* wurtzite AlN in P63mc, Zn on Al's site, charge +1, spin 1, about Cs symmetry, nucleus: Al with 4 N at 1.87 to 1.90 Å, 1.9 Å from the atom with the most spin, mean of 2 alike: HSE06 ²⁷Al quadrupolar coupling constant 3.92 MHz, asymmetry parameter η 0.75, Voronoi spin population of the atom -0.002 electrons, s contribution to the site's PAW-sphere spin magnetisation -0.003 electrons, p-projected spin magnetization within the atom's PAW sphere -0.004 electrons, atomic d spin population ρ$_{d}$ (PAW sphere) 0.004 electrons
* bare TiN(100) slab, one impact of a neutral 35 eV Ar atom, impinging along the normal, 0.1 Å from the highest Ti atom, its line 0.10 Å from an Ti 0.2 Å down and 0.10 Å from an N 2.2 Å down, 0 K slab, depth counted downward from the host's highest atom, negative above it: r2SCAN molecular dynamics (remark: one trajectory, not a mean) slab kinetic energy at 160.6 fs 12.00 eV, slab kinetic energy at 454.2 fs 5.94 eV